We ran RPBE on r²SCAN geometries on Zn_i diffusion in cubic W (Pm-3n, #223) (remark: not checked against measurements) and found that its formation energy of the highest transition state for Zn migration, referenced to bulk Zn is 6.95 eV.